First-principles data

Crystal & Space group & System & Functional & Remark & Result \\
\hline
amorphous SiO2 functionalized with 2.1 trimethylsilyloxy and 2.1 OH groups per nm² & - & one impact of a neutral 50 eV Ar atom, 0° incidence, line of flight 1.65 Å from H located 1.5 Å above the top and 0.92 Å from O located 1.2 Å under the top, surface temperature 0 K & r2SCAN molecular dynamics & not checked against measurements; the total energy wasn't well conserved; the slab is thin for this impact; one trajectory, not a mean; a learned potential made the glass & kinetic energy of the transmitted Ar 3.07 eV; share of its energy that the transmitted Ar keeps 6.1 % \\
otherwise H-covered Si(111) & - & band of the antisymmetric Si-H stretch of SiH2 bonded to Cl and Si (one mode per cell) at the reacting site after the step SiH2Cl2(g) → SiH2Cl* + Cl* (at two neighbouring top atoms (bare Si and bare Si)), 1.2 nm² cell & r2SCAN+rVV10 & not checked against measurements; the product may have lower forms & IIR per cell (E ⊥ surface) 1.7 km/mol \\
F diffusion along the Σ13 (510)[001] symmetric tilt grain boundary in bcc W & - & - & r²SCAN & this method missed its lab check & energy of the segregated solute minus that at its most stable site in bulk W -3.71 eV \\
zinc-blende CdS & F-43m & Ir on Cd's site & r2SCAN with HSE06 band edges & spin-orbit coupling matters here, and is left out; less sure for a partly filled d or f shell; a charge may not be stable; an unsure finite-size correction & E(3+/2+) - E_VBM 0.12 eV; E_CBM - E(3+/2+) 1.98 eV \\
Ge–Si bond cleavage in Ge(SiH3)(OH)2-SiH3 (a cluster model of SiGe) by OH⁻ in aqueous solution & - & plus 4 explicit H2O, etchant conc. 1 M, proceeding associatively & r2SCAN-D4/SMD//B3LYP-D4 & this method missed its lab check & Gibbs free energy of the reactant complex relative to the separated reactants at 25 °C -5.8 kJ mol⁻¹; free energy of TS1 (Ge–O formation with H transfer) relative to the isolated reactants at 25 °C 19.8 kJ mol⁻¹; G(first intermediate, adduct) − G(separated reactants) at 25 °C 13.8 kJ mol⁻¹; ΔG_TS2 relative to the free reactants (Ge-Si breaking, T = 25 °C) 73.0 kJ mol⁻¹; ΔG of the second intermediate vs. separated reactants (bond broken, new group bound to the center, 25 °C) 62.6 kJ mol⁻¹; ΔG(TS3, H transfer) vs. separated reactants at 25 °C 57.8 kJ mol⁻¹ \\
amorphous Ga-Zn oxide (Ga:Zn = 5:1) & - & O atom (bonded to 2 Ga; 3.99 Å from the defect) at an O vacancy with one H 3.9 Å away (charge -1; as H on metal; the missing O was bonded to 2 Ga and 2 Zn; the metals nearest to the vacant site are Ga at 1.4 Å, Ga at 1.7 Å, Ga at 2.1 Å, Ga at 3.0 Å and Ga at 3.6 Å) & HSE06 on r2SCAN geometries & such values missed their lab check; a learned potential made the glass; metals trap two of the electrons & ¹⁷O quadrupolar coupling constant C_Q 6.01 MHz \\
cleavage of cyclo[C(CH3)(SiI)CHCHCHCH]* to cyclo[C(CH3)(Si)CHCHCHCH]* + I* on HfSi(210), Si termination, with axis lengths b < c < a & - & - & optB88-vdW//rev-vdW-DF2 & not checked against measurements & energy of reaction with all species adsorbed separately 0.21 eV \\
pristine (-111) facet of m-ZrO2 & - & Cl atom (bonded to Mo; Cl-Mo 2.28 Å) of intact adsorbed MoOCl4, adsorbed at a surface density of 0.75 × 10¹⁴ per cm² & r2SCAN ΔSCF on r2SCAN+rVV10 geometries & its lab check passed, but had no case like this; partly dissociated, with a bond stretched by over 18% & Cl 2p3/2 core-level binding energy (CLBE, from the surface's pre-adsorption vacuum level, aligned to one measured peak) 204.09 eV \\
extra hydrogen atom in an interstitial position near the boundary between Al2O3 (amorphous) and MoS2 (monolayer) & - & monolayer MoS2, 0.1 Å from interface 2, O CN = 1 at q = +1, Al CN = 1 at q = -1 & r2SCAN+rVV10 & one site in one model; shallow levels aren't counted; includes a wider rearrangement of the stack; its depth differs with its charge & thermodynamically stable charge state over the entire 1L-MoS2 band gap 1 e \\
octafluorocyclobutane adsorbed on bare Ni(111) & - & 1.20 intact molecules per nm² & rev-vdW-DF2 & the same calculation in r2SCAN+rVV10 missed its lab check & adsorption energy, defined as E(adsorbate/surface) − E(surface) − E(free adsorbate) -0.28 eV \\
amorphous In-Ga-Zn oxide (In:Ga:Zn = 1:1:4) & - & Zn atom (bonded to 4 O at 1.90 to 2.02 Å), defect-free, quenched sample 5 & HSE06 on r2SCAN geometries & such values missed their lab check; a learned potential made the glass & nuclear quadrupole coupling constant C_Q of ⁶⁷Zn 18.1 MHz \\
missing oxygen atom in amorphous In-Sc oxide with an In-to-Sc atomic ratio of 5:1 & - & EF − E_CBM = 0, Δμ = 0 with respect to ½O2 & DD-PBE0 & a learned potential made the glass; not checked against measurements; at some sites another trap is over 1 eV lower & formation energy standard deviation among defect sites, charge 0 0.68 eV \\